First-principles data

formula; symmetry; system; theory; E_vac − E_CBM [eV]
C15H12CoN6O3; P-1; (100) surface, ending in N (out of CNH2) over N, C (out of C3NH), C, C, 2 C, H, C2NH (out of C3NH), C, C, NH, CH2 (out of CNH2) and H, from the bulk band edges; DFT-HSE06; 3.02